{"compound": "fluorinated (-111) facet of m-HfO2 (θ_F = 18.3 nm⁻²)", "system": "surface Hf atom (bonded to 3 O, 4 F and H; 2.1 Å below the adsorbate-free surface's top heavy atom) beside intact adsorbed SiH2(NHtBu)2, at a coverage of 0.76/nm²", "method": "HSE06 ΔSCF on r2SCAN+rVV10 geometries", "remark": "its lab check passed, but had no case like this; the surface is metastable, as it has a lower form; a bond of the surface opens; less sure, as electrons probably drifted into a level that the hole pulls down; less sure for a transition metal in a compound", "core-level Hf 4f7/2 binding-energy shift (relative to the substrate's own line) [eV]": 0.63}